DFT results

Within Boltzmann equation in PET-MAD, on a structure that the potential relaxed and DFT didn't, CsZn7Tl3Ga3Sb13 (R3c) (temperature: 300) is found to have an isotropic average of the lattice thermal conductivity κl at 300 K from MLP-based BTE calculations of 0.31 W m⁻¹ K⁻¹, a lattice thermal conductivity along the most conductive direction at 300 K from the Boltzmann transport equation with a machine-learned potential of 0.31 W m⁻¹ K⁻¹, a lattice thermal conductivity along the least conductive direction at 300 K (BTE, machine-learned potential) of 0.30 W m⁻¹ K⁻¹, a max/min LTC anisotropy at 300 K (MLIP-BTE) of 1.04, an isotopically pure mean κL at 300 K (MLIP, BTE) of 0.31 W m⁻¹ K⁻¹ and a mean relative phonon linewidth at 300 K (BTE, machine-learning potential) of 4.40 %.